W₂MoSi₆ [C222]
functional: PET-OMAD-S (machine-learned potential)
remark: without LO-TO splitting
top zone-centre optical mode: 411 cm⁻¹